| Formula | Symmetry | Case | Functional | Remark | Result |
|---|---|---|---|---|---|
| strontium platinum gallium germanide Sr3PtGa3Ge2 | #189 | (10-10)-oriented surface, 12.4 Å thin film | HSE06 | - | D(E) averaged from about 0.2 eV below to about 0.2 eV above E_F 0.406 states/eV per atom |
| (001) intermetallic Pt3Sn2 surface | #62 | 8.8 Å thin film | LDA | doubtful | D(E) averaged from about 0.2 eV below to about 0.2 eV above E_F 0.609 states/eV per atom |
| nickel iron selenide NiFe2Se4 | #12 | - | r2SCAN | doubtful | D(E) averaged from about 0.2 eV below to about 0.2 eV above E_F 0.633 states/eV per atom; spin polarisation of the electronic states near the Fermi level 0.99 %; largest on-site spin moment 3.010 Bohr magnetons |
| intermetallic HfCu2In | #225 | - | r2SCAN+SOC | - | D(E) averaged from about 0.2 eV below to about 0.2 eV above E_F 0.306 states/eV per atom; average Fermi velocity 7.677 10⁵ m/s |
| NiCu2Al | R3m | (11-20) surface, 5.2 Å film | r2SCAN | - | D(E) averaged from about 0.2 eV below to about 0.2 eV above E_F 0.534 states/eV per atom |
| barium zinc germanide BaZnGe | - | thin film exposing the (11-20) face, approximately 9 Å thick, with La on the outermost Ba sites | r2SCAN | - | D(E) averaged from about 0.2 eV below to about 0.2 eV above E_F 0.679 states/eV per atom |
| titanium tungsten silicide TiWSi | #62 | (100)-oriented surface, 10.0 Å thin film | r2SCAN+SOC | - | D(E) averaged from about 0.2 eV below to about 0.2 eV above E_F 0.662 states/eV per atom |
| (10-11) intermetallic TiMo2 surface | #164 | 8.9 Å thin film | r2SCAN | - | D(E) averaged from about 0.2 eV below to about 0.2 eV above E_F 1.174 states/eV per atom |
| La2RuZn4 | P4/nmm | (100) surface, 7.1 Å film | optPBE-vdW | - | D(E) averaged from about 0.2 eV below to about 0.2 eV above E_F 0.491 states/eV per atom |
| La5Ag3 | P4/mmm | (110) surface, 10.6 Å film | HSE06 | - | D(E) averaged from about 0.2 eV below to about 0.2 eV above E_F 0.895 states/eV per atom |
| (001) rock-salt cadmium oxide surface | - | 11.8 Å thin film | PBEsol | - | D(E) averaged from about 0.2 eV below to about 0.2 eV above E_F 0.191 states/eV per atom |
| calcium zinc germanide Ca5Zn4Ge | - | thin film exposing the (110) face, ~10 Å thick, indexed on the ordered crystal's axes | PBEsol | - | D(E) averaged from about 0.2 eV below to about 0.2 eV above E_F 0.768 states/eV per atom |